Computed values

Q: What does r²SCAN+rVV10 give for Ag2CdPbO4 [P2/m, no. 10]?
A: The density of states N(E) averaged over approximately EF ± 0.2 eV is 0.163 states/eV per atom.

Task: estimate the HISS result for Co3Ga [Cmcm, no. 63] (magnetic ordering: ferromagnetic).
Answer: density of states N(E) averaged over approximately EF ± 0.2 eV 0.202 states/eV per atom, spin polarization near the Fermi level 22.66 % and maximum local spin moment 1.634 Bohr magnetons

Q: What does MS-PBEl give for PtSn4 [Ccce, no. 68] (+1% [100] uniaxial strain)?
A: The density of states N(E) averaged over approximately EF ± 0.2 eV is 0.307 states/eV per atom.

Q: What does HSEsol give for PbSnCdSe3 [I4mm, no. 107] (cell parameters taken from PbSnZnSe3)?
A: The density of states N(E) averaged over approximately EF ± 0.2 eV is 0.044 states/eV per atom.

Task: estimate the r²SCAN result for In4PSb3 [R3m, no. 160] (-0.75% [0001] uniaxial strain).
Answer: density of states N(E) averaged over approximately EF ± 0.2 eV 0.038 states/eV per atom, E_strained − E_unstrained 0.467 meV/atom and σ (uniaxial, tension positive) -0.598 GPa

Task: estimate the LDA result for WHf2SSe5 [Cm, no. 8].
Answer: density of states N(E) averaged over approximately EF ± 0.2 eV 0.480 states/eV per atom

Task: estimate the HSE12 result for scandium monophosphide [P-6m2, no. 187].
Answer: density of states N(E) averaged over approximately EF ± 0.2 eV 0.032 states/eV per atom

Task: estimate the HSE06 result for Ti5Ru3 [P4/mmm, no. 123] (biaxial ε∥ = +2.4%, (100) plane).
Answer: density of states N(E) averaged over approximately EF ± 0.2 eV 0.534 states/eV per atom

Q: What does r²SCAN give for Nb2Ni2Zn3 [C2/m] (+1% uniaxial strain along [010])?
A: The density of states N(E) averaged over approximately EF ± 0.2 eV is 0.621 states/eV per atom, the E_strained − E_unstrained is 0.525 meV/atom and the σ (uniaxial, tension positive) is 1.332 GPa.

Q: What does PBEsol give for Sr2HfNiO6 [P4/mmm, no. 123] (biaxial ε∥ = -0.75%, (110) plane) (remark: doubtful: the average over energy may be far from the value at the Fermi level itself, and can even change the other way)?
A: The density of states N(E) averaged over approximately EF ± 0.2 eV is 0.864 states/eV per atom.

Task: estimate the r²SCAN+rVV10 result for ZnPt4Ni2Pd2 [Imm2, no. 44].
Answer: density of states N(E) averaged over approximately EF ± 0.2 eV 0.689 states/eV per atom, spin polarization near the Fermi level -29.61 % and maximum local spin moment 1.031 Bohr magnetons

Task: estimate the PBEsol result for Nb2CoCu [I4/mmm] (-3% uniaxial strain along [110]).
Answer: density of states N(E) averaged over approximately EF ± 0.2 eV 0.853 states/eV per atom, E_strained − E_unstrained 11.97 meV/atom and σ (uniaxial, tension positive) -9.491 GPa